DFT results

At the DD-PBE0 on HSE06 geometries level, F on O's site in hexagonal La2O3 (space group P-3m1) (charge 0, spin 1/2, on the O site with 6 La at a mean 2.73 Å, about C3v symmetry, nucleus: La with 6 O at 2.33 to 2.79 Å and 1 F at 2.79 Å, 3.73 Å from the atom with the most spin, mean of 3 alike) (remark: hardly checked against measurements for such a metal; this charge is never the stable one; the defect's images may have set the spin's place; the orbital term is left out, and may be large; the isotropic part lacks core polarization) shows a ¹³⁹La isotropic hyperfine coupling constant of -13.3 MHz and a lanthanum-139 axial hyperfine parameter b (with A∥ = a + 2b) of 2.85 MHz.